- Hf2NbC3 [P-3m1], +1.6% uniaxial strain along [0001]: HSE06 hybrid DFT average DOS within approximately ±0.2 eV of the Fermi level 0.204 states/eV per atom, elastic strain energy 4.691 meV atom⁻¹, σ_uniaxial (tensile > 0) 7.822 GPa